First-principles data

Task: estimate the mBEEF result for TaNb₆Co₆ [R3̄m].
Answer: electronic density of states near the Fermi level (within about 0.4 eV) 0.975 states/eV per atom

Q: What does G0W0+BSE give for Mg3S2Se [P63mc] (at 2 GPa)?
A: The optical reflectivity at a wavelength of 589 nm is 12.62 % and the refractive index at 589 nm is 2.102.

Q: What does B1WC give for SrBi₂S₄ [R3m]?
A: The computed bandgap is 0.2 eV.

Q: What does WC give for BaScGeF [P4/nmm] (on the lattice of BaAlGeF)?
A: The electronic density of states near the Fermi level (within about 0.2 eV) is 0.489 states/eV per atom.

Task: estimate the DFT-PBEsol result for Fe₃CoNi₁₂ [P4/mmm].
Answer: atomic volume 11 Å³/atom

Q: What does DFT-PBEsol give for V₃W₃Sb₂ [R32]?
A: The formation energy from the elements is 0.0 eV per atom.

Q: What does DFT-r2SCAN give for Sc₂InSe [R3̄m] (under uniaxial strain of +3% in the [112̄0] direction)?
A: The cell length a is 3.703 Å, the lattice parameter c is 22.56 Å, the D_calc is 5.184 g/cm³, the average distance from each atom to its closest neighbor is 2.776 Å, the min. In–1NN distance is 3.026 Å and the longest In bond length in the first coordination shell is 3.032 Å.

Task: estimate the rev-vdW-DF2 result for Hf₄SnS₉Te [P3m1].
Answer: atomic volume 23 Å³/atom

Task: estimate the DFT-r2SCAN result for Ga₄NPAs₂ [P4̄m2].
Answer: θ_D from elastic constants 409.2 K

Task: estimate the SevenNet-0 (machine-learned potential) result for Sr2BiI [R-3m].
Answer: atomic volume 41 Å³/atom

Task: estimate the DFT-r2SCAN result for Cu₂C₂N₂SeS [P3m1].
Answer: cell length a 3.906 Å, lattice parameter c 22.13 Å, D_calc 3.296 g/cm³ and average distance from each atom to its closest neighbor 1.490 Å

Task: estimate the DFT-PBEsol result for InGa₃N₃Sb [Cm].
Answer: formation energy from the elements -0.1 eV per atom

Q: What does LAK give for Al₃GaP₄S₁₂Se₄ [P1]?
A: The computed bandgap is 2.7 eV.

Task: estimate the LAK result for La2FeAlO6 [P4/mmm].
Answer: largest local spin magnetic moment μ_spin 4.164 μB

Task: estimate the r²SCAN+rVV10 result for MnGeSe4 [P2/m] (spins alternating (001) planes) (remark: doubtful: it includes the strain energy of another functional's geometry).
Answer: total energy relative to the ferromagnetically initialized calculation 46.60 meV per Mn atom

Task: estimate the DFT-r2SCAN result for TaRhCo₂ [P4/mmm].
Answer: electronic density of states near the Fermi level (within about 0.2 eV) 0.664 states/eV per atom and Fermi-surface average of v_F 3.484 10⁵ m/s